1. (110) Heusler SnPd2Hf surface (Fm-3m, #225), 6.9 Å thin film: HISS electronic DOS in a window of about ±0.2 eV centered on the Fermi energy 0.505 states/eV per atom
2. Hf6Zr2N (Fm-3m), (111) surface, 5.1 Å film: DFT-HSE06 electronic DOS in a window of about ±0.2 eV centered on the Fermi energy 1.023 states/eV per atom
3. (100) orthorhombic Co5Fe2Ge surface (Pbam, #55), 7.3 Å thin film: DFT-HSE06 electronic DOS in a window of about ±0.2 eV centered on the Fermi energy 0.240 states/eV per atom, DOS spin polarization near E_F -4.44 %, maximum site-projected spin moment 3.358 μ_B
4. (110) tetragonal AgNbHf2 surface (P4/mmm, #123), 4.8 Å thin film: HISS electronic DOS in a window of about ±0.2 eV centered on the Fermi energy 1.131 states/eV per atom
5. BaIr4Si4 (I4/m), (001) surface, 8.2 Å film: vdW-DF3-opt2 electronic DOS in a window of about ±0.2 eV centered on the Fermi energy 0.501 states/eV per atom
6. monoclinic MoTi4 (P21/m, #11): DFT-r2SCAN electronic DOS in a window of about ±0.2 eV centered on the Fermi energy 1.174 states/eV per atom
7. (101) tetragonal Ga4V2Hf surface (I4/mmm, #139), 16.0 Å thin film: HSEsol electronic DOS in a window of about ±0.2 eV centered on the Fermi energy 0.347 states/eV per atom
8. (010) orthorhombic CrV11 surface (Cmmm, #65), 18.8 Å thin film: SOGGA electronic DOS in a window of about ±0.2 eV centered on the Fermi energy 1.608 states/eV per atom
9. (0001) rhombohedral Co3Fe2 surface (R-3m, #166), 8.1 Å thin film: DFT-r2SCAN electronic DOS in a window of about ±0.2 eV centered on the Fermi energy 0.663 states/eV per atom, DOS spin polarization near E_F -64.17 %, maximum site-projected spin moment 3.017 μ_B, orbital magnetic moment μ_L of the most magnetic species 0.053 μ_B
10. Nb4W3Mo4, (110) film, about 9 Å thick (on the ordered crystal's own axes), with Ta for the outermost W: DFT-PBEsol electronic DOS in a window of about ±0.2 eV centered on the Fermi energy 0.795 states/eV per atom
11. CaCuAs (P-6m2), (11-20) surface, 6.1 Å film: DFT-PBEsol electronic DOS in a window of about ±0.2 eV centered on the Fermi energy 0.183 states/eV per atom
12. (001) tetragonal Au2Ta3 surface (I4/mmm, #139), 15.2 Å thin film: DFT-r2SCAN electronic DOS in a window of about ±0.2 eV centered on the Fermi energy 0.724 states/eV per atom
13. SrCu2AsSb (P4/nmm), (100) surface, 8.8 Å film: DFT-HSE06 (remark: doubtful) electronic DOS in a window of about ±0.2 eV centered on the Fermi energy 0.386 states/eV per atom
14. (001) tetragonal Co2Ge surface (P4/nmm, #129), 17.5 Å thin film: DFT-HSE06 electronic DOS in a window of about ±0.2 eV centered on the Fermi energy 0.259 states/eV per atom, DOS spin polarization near E_F 10.40 %, maximum site-projected spin moment 2.121 μ_B
15. (10-10) heazlewoodite-type Ni3Se2 surface, 10.3 Å thin film: r²SCAN+rVV10 electronic DOS in a window of about ±0.2 eV centered on the Fermi energy 0.611 states/eV per atom
16. (110) tetragonal ordered ZrIn0.5Al0.5 surface (P4/mmm, #123), 4.3 Å thin film: HISS electronic DOS in a window of about ±0.2 eV centered on the Fermi energy 1.303 states/eV per atom